Computed values

Formula; Space group; Case; Method; Remark; Substitution energy E_sub [eV]
MgCdHg6S8; No. 111; Se_S defect (next to 1 Cd and 3 Hg), 1 of 16 replaced; PBEsol+D3; doubtful: it includes the strain energy of another functional's geometry; 0.54
TiTa2W3; No. 123; Hf_Ta defect, 1 of 8 replaced; MS-PBEl; doubtful: it includes the strain energy of another functional's geometry; 0.68
rock-salt TiN; No. 225; Cr_Ti defect, 1 of 16 replaced; DFT-r2SCAN; -; 2.50
InCrO2; No. 166; Mg_In defect, 1 of 7 replaced; DFT-PBEsol; -; -1.21
Zr2Cr3Si; P63/mmc; Ti substituting for Cr, 1 in 18; DFT-r2SCAN; -; 0.17
NbSi; No. 198; Ta_Nb defect, 1 of 16 replaced; vdW-DF3-opt2; doubtful: it includes the strain energy of another functional's geometry; 0.04
TaMo2; No. 139; Mn_Mo defect, 1 of 18 replaced; r2SCAN+rVV10; doubtful; 0.87
MgRh3In2; No. 164; Zn_In defect, 1 of 12 replaced; PET-OMat-S (machine-learned potential); -; 0.30